LAK run on Ca-Zr-Ir compound CaZr2Ir2 (I4/mmm, #139) finished: energy of formation = -0.8 eV/atom